Hg4SeS3 (P-43m) / Stillinger-Weber (force field) / HgSe–HgS mixing energy (F4̄3m endmembers as reference): 2.907 meV/atom
Hg4 S1 Se3 (#215) / DFT-HSE06 (remark: doubtful: it includes the strain energy of another functional's geometry) / HgSe–HgS mixing energy (F4̄3m endmembers as reference): 5.648 meV/atom